Compound; Space group; System; Functional; (1/ρ)(dρ/dT) of the phonon-limited resistivity at room temperature in r2SCAN with any SOC correction [% per K]
TiTc2Bi; Fm-3m; spin-orbit: if heavy; Ziman's formula (on r2SCAN's electron-phonon coupling, with PBEsol's spin-orbit correction); 0.367
Hf3ZrBN3; Pm-3m; -; Ziman's formula (on r2SCAN's electron-phonon coupling, with PBEsol's spin-orbit correction); 0.434
PdAu3; I4/mmm; -; Ziman's formula (on r2SCAN's electron-phonon coupling, with PBEsol's spin-orbit correction); 0.346
Sc3As2Te; I4/mmm; -; Ziman's formula (on r2SCAN's electron-phonon coupling, with PBEsol's spin-orbit correction); 0.373
B19 AuCd; Pmma; -; Ziman's formula (on r2SCAN's electron-phonon coupling, with PBEsol's spin-orbit correction); 0.337
NbNi4Au; F-43m; -; Ziman's formula (on r2SCAN's electron-phonon coupling, with PBEsol's spin-orbit correction); 0.370
Nb2WSi2; P4/mbm; spin-orbit: if heavy; Ziman's formula (on r2SCAN's electron-phonon coupling, with PBEsol's spin-orbit correction); 0.375
MgSn2Sb2; Cmc21; -; Ziman's formula (on r2SCAN's electron-phonon coupling, with PBEsol's spin-orbit correction); 0.339